Computed values

We ran r2SCAN+U on Sr₂Ca₂Mn₃FeO₁₂ (space group Pm) and found that its Mn 3d PDOS per atom integrated over occupied states is 4.8, its centroid of the occupied Mn 3d PDOS (EF = 0) is -4.16 eV, its Fe 3d PDOS per atom integrated over occupied states is 5.6, its centroid of the occupied Fe 3d PDOS (EF = 0) is -5.87 eV, its O 2p PDOS per atom integrated over occupied states is 5.1 and its centroid of the occupied O 2p PDOS (EF = 0) is -2.52 eV.
We ran r2SCAN+rVV10 on the cesium copper niobium telluride Cs₂CuNbTe₄ (space group Fddd) and found that its Cs 5p PDOS per atom integrated over occupied states is 6.0, its mean energy of the filled cesium 5p states measured from the valence band edge is -8.81 eV, its Cu 3d PDOS per atom integrated over occupied states is 9.8, its mean energy of the filled copper 3d states measured from the valence band edge is -2.46 eV, its Nb 4d PDOS per atom integrated over occupied states is 4.2 and its mean energy of the filled niobium 4d states measured from the valence band edge is -2.48 eV.
When intermetallic Mg₂ZnGa₈ (space group P4/mmm) is calculated with r2SCAN meta-GGA, the Zn 3d PDOS per atom integrated over occupied states is 9.9, the centroid of the occupied Zn 3d PDOS (EF = 0) is -7.97 eV, the Ga 4s PDOS per atom integrated over occupied states is 1.3, the centroid of the occupied Ga 4s PDOS (EF = 0) is -5.80 eV, the Ga 4p PDOS per atom integrated over occupied states is 2.2 and the centroid of the occupied Ga 4p PDOS (EF = 0) is -3.92 eV.
We ran r2SCAN meta-GGA on Y4RuIr (space group C2/c) and found that its Y 4d PDOS per atom integrated over occupied states is 2.0, its centroid of the occupied Y 4d PDOS (EF = 0) is -2.08 eV, its Ru 4d PDOS per atom integrated over occupied states is 7.6, its centroid of the occupied Ru 4d PDOS (EF = 0) is -2.08 eV, its Ir 5d PDOS per atom integrated over occupied states is 8.1 and its centroid of the occupied Ir 5d PDOS (EF = 0) is -2.74 eV.
When La₄SnTe₂Se (space group P2/m) is calculated with r2SCAN+rVV10, the Sn 5p PDOS per atom integrated over occupied states is 3.0, the centroid of the occupied Sn 5p PDOS (EF = 0) is -1.49 eV, the Te 5s PDOS per atom integrated over occupied states is 1.6, the centroid of the occupied Te 5s PDOS (EF = 0) is -12.01 eV, the Te 5p PDOS per atom integrated over occupied states is 4.4 and the centroid of the occupied Te 5p PDOS (EF = 0) is -3.74 eV.
When the silver nickel telluride AgNiTe₂ (space group R3̄m) is calculated with r2SCAN meta-GGA, the Te 5p PDOS per atom integrated over occupied states is 4.4 and the centroid of the occupied Te 5p PDOS (EF = 0) is -3.54 eV.
We ran r2SCAN+rVV10 on KAuI₂Br (space group I4/mmm) and found that its Br 4p PDOS per atom integrated over occupied states is 5.5 and its mean energy of the filled bromine 4p states measured from the valence band edge is -2.39 eV.
When YbAuIn (space group P-62m) is calculated with r2SCAN meta-GGA, the Yb 5d PDOS per atom integrated over occupied states is 1.9, the centroid of the occupied Yb 5d PDOS (EF = 0) is -3.34 eV, the Yb 4f PDOS per atom integrated over occupied states is 13.7, the centroid of the occupied Yb 4f PDOS (EF = 0) is -0.32 eV, the Au 5d PDOS per atom integrated over occupied states is 9.5 and the centroid of the occupied Au 5d PDOS (EF = 0) is -5.13 eV.
When intermetallic Sr₃Ag₂ (space group R3̄) is calculated with r2SCAN meta-GGA, the Ag 4d PDOS per atom integrated over occupied states is 9.9 and the centroid of the occupied Ag 4d PDOS (EF = 0) is -5.01 eV.
We ran r2SCAN meta-GGA on the iron tin antimonide Fe₂SnSb₂ (space group C2/c) and found that its Fe 3d PDOS per atom integrated over occupied states is 6.8, its centroid of the occupied Fe 3d PDOS (EF = 0) is -2.56 eV, its Sn 5s PDOS per atom integrated over occupied states is 1.6, its centroid of the occupied Sn 5s PDOS (EF = 0) is -7.00 eV, its Sn 5p PDOS per atom integrated over occupied states is 2.6 and its centroid of the occupied Sn 5p PDOS (EF = 0) is -2.80 eV.
When WCl5 (space group C2/m) is calculated with r2SCAN+U+rVV10, the W 5d PDOS per atom integrated over occupied states is 4.2, the Cl 3p PDOS per atom integrated over occupied states is 5.3 and the mean energy of the filled chlorine 3p states measured from the valence band edge is -2.78 eV.
We ran r2SCAN meta-GGA on the yttrium rhodium antimonide YRhSb (space group Pnma) and found that its Sb 5p PDOS per atom integrated over occupied states is 3.5 and its centroid of the occupied Sb 5p PDOS (EF = 0) is -3.65 eV.
We ran r2SCAN meta-GGA on LaSc2O2N (space group P-3m1) and found that its La 5d PDOS per atom integrated over occupied states is 1.9, its centroid of the occupied La 5d PDOS (EF = 0) is -2.54 eV, its La 4f PDOS per atom integrated over occupied states is 0.2, its centroid of the occupied La 4f PDOS (EF = 0) is -2.54 eV, its Sc 3d PDOS per atom integrated over occupied states is 1.4 and its centroid of the occupied Sc 3d PDOS (EF = 0) is -4.72 eV.
We ran r2SCAN+rVV10 on C₁₀H₈CdN₂O₄S (space group P4̄2₁m) and found that its C 2p PDOS per atom integrated over occupied states is 2.7, its mean energy of the filled carbon 2p states measured from the valence band edge is -5.27 eV, its O 2p PDOS per atom integrated over occupied states is 5.0, its mean energy of the filled oxygen 2p states measured from the valence band edge is -2.81 eV, its S 3p PDOS per atom integrated over occupied states is 1.2 and its mean energy of the filled sulfur 3p states measured from the valence band edge is -6.01 eV.
When the scandium cobalt silicide Sc₅Co₄Si₁₀ (space group P4/mbm) is calculated with r2SCAN meta-GGA, the Sc 3d PDOS per atom integrated over occupied states is 2.0, the centroid of the occupied Sc 3d PDOS (EF = 0) is -2.40 eV, the Co 3d PDOS per atom integrated over occupied states is 8.1, the centroid of the occupied Co 3d PDOS (EF = 0) is -2.20 eV, the Si 3p PDOS per atom integrated over occupied states is 2.9 and the centroid of the occupied Si 3p PDOS (EF = 0) is -3.78 eV.
We ran r2SCAN meta-GGA on La4InGa3 (space group R-3m) and found that its La 5d PDOS per atom integrated over occupied states is 2.2, its centroid of the occupied La 5d PDOS (EF = 0) is -1.86 eV, its La 4f PDOS per atom integrated over occupied states is 0.2, its centroid of the occupied La 4f PDOS (EF = 0) is -0.99 eV, its In 5s PDOS per atom integrated over occupied states is 1.2 and its centroid of the occupied In 5s PDOS (EF = 0) is -5.36 eV.
When the potassium sodium aluminum phosphide KNa₂AlP₂ (space group Ibam) is calculated with r2SCAN+rVV10, the K 3p PDOS per atom integrated over occupied states is 6.0, the mean energy of the filled potassium 3p states measured from the valence band edge is -14.72 eV, the Al 3p PDOS per atom integrated over occupied states is 1.9, the P 3p PDOS per atom integrated over occupied states is 4.4 and the mean energy of the filled phosphorus 3p states measured from the valence band edge is -1.60 eV.
When the cesium thallium copper fluoride CsTl₂Cu₂F₇ (space group I4/mmm) is calculated with r2SCAN+U, the Cu 3d PDOS per atom integrated over occupied states is 9.1, the mean energy of the filled copper 3d states measured from the valence band edge is -3.43 eV, the F 2p PDOS per atom integrated over occupied states is 5.7 and the mean energy of the filled fluorine 2p states measured from the valence band edge is -2.91 eV.
We ran r2SCAN meta-GGA on the molybdenum nickel phosphide MoNiP (space group Pnma) and found that its Mo 4d PDOS per atom integrated over occupied states is 5.5, its centroid of the occupied Mo 4d PDOS (EF = 0) is -3.21 eV, its Ni 3d PDOS per atom integrated over occupied states is 8.8, its centroid of the occupied Ni 3d PDOS (EF = 0) is -2.83 eV, its P 3p PDOS per atom integrated over occupied states is 3.6 and its centroid of the occupied P 3p PDOS (EF = 0) is -6.00 eV.
We ran r2SCAN meta-GGA on intermetallic FeCo₅Pt₆ (space group Immm) and found that its Fe 3d PDOS per atom integrated over occupied states is 6.5, its centroid of the occupied Fe 3d PDOS (EF = 0) is -3.67 eV, its Co 3d PDOS per atom integrated over occupied states is 7.6, its centroid of the occupied Co 3d PDOS (EF = 0) is -2.73 eV, its Pt 5d PDOS per atom integrated over occupied states is 9.0 and its centroid of the occupied Pt 5d PDOS (EF = 0) is -3.79 eV.
When HfTi₂Ni₃PdAs₄ (space group Pm) is calculated with r2SCAN meta-GGA, the Hf 5d PDOS per atom integrated over occupied states is 3.2, the centroid of the occupied Hf 5d PDOS (EF = 0) is -3.38 eV, the Ti 3d PDOS per atom integrated over occupied states is 2.9, the centroid of the occupied Ti 3d PDOS (EF = 0) is -2.31 eV, the Ni 3d PDOS per atom integrated over occupied states is 8.9 and the centroid of the occupied Ni 3d PDOS (EF = 0) is -2.33 eV.
We ran r2SCAN meta-GGA on Cu₂ZrSeS₂ (space group C2/m) and found that its Cu 3d PDOS per atom integrated over occupied states is 9.7, its mean energy of the filled copper 3d states measured from the valence band edge is -2.36 eV, its Zr 4d PDOS per atom integrated over occupied states is 2.8, its Se 4p PDOS per atom integrated over occupied states is 4.8, its mean energy of the filled selenium 4p states measured from the valence band edge is -3.64 eV and its S 3p PDOS per atom integrated over occupied states is 4.7.
When intermetallic CaY₂In (space group P4/mmm) is calculated with r2SCAN meta-GGA, the Y 4d PDOS per atom integrated over occupied states is 2.1, the centroid of the occupied Y 4d PDOS (EF = 0) is -1.18 eV, the In 5s PDOS per atom integrated over occupied states is 1.3, the centroid of the occupied In 5s PDOS (EF = 0) is -5.53 eV, the In 5p PDOS per atom integrated over occupied states is 2.9 and the centroid of the occupied In 5p PDOS (EF = 0) is -1.52 eV.
We ran r2SCAN meta-GGA on CaGaB₃O₇ (space group Cmme) and found that its O 2p PDOS per atom integrated over occupied states is 5.0 and its mean energy of the filled oxygen 2p states measured from the valence band edge is -3.10 eV.